DFT results

[PBEsol] Na6Te2O8FCl (space group Fm-3m) (remark: doubtful): mean distance d_avg of the 4 nearest atoms from the Te site = 1.821 Å
[LDA] ReMoC2Te2 (space group P2/m, no. 10): mean distance d_avg of the 4 nearest atoms from the Te site = 2.738 Å
[r2SCAN] ZnCd2MgTe4 (space group Cm, no. 8): mean distance d_avg of the 4 nearest atoms from the Te site = 2.783 Å